Simulation summary

With r²SCAN, we obtain for CaNO₂Ta [P4mm, #99] an atomic volume of 13.4 A^3/atom.
Calculations on AlCd₃Ni₄ [I4/mmm, #139] with PBEsol yield an atomic volume of 13.8 A^3/atom.
Calculations on Hg2Cd2S2TeSe [P4/mmm] with HSE06 yield an atomic volume of 23.3 A^3/atom.
With HSE06, we obtain for CuNi₃Sn₃ [Cm, #8] an atomic volume of 16.4 A^3/atom.
Calculations on TaV2Nb2Si10 [I4/mmm] with PBEsol yield an atomic volume of 13.7 A^3/atom.
Calculations on Ti5Co6Ni [Immm] with EAM (force field) (remark: doubtful: it relaxed to a cell whose proportions differ from the given one's by over 8%) yield an atomic volume of 13.7 A^3/atom.
With AM05, we obtain for BaPb₃S₄ [P4/mmm, #123] an atomic volume of 27.9 A^3/atom.
Calculations on Ba₃Cu₄O₈Sr [Cm, #8] with r²SCAN yield an atomic volume of 16.0 A^3/atom.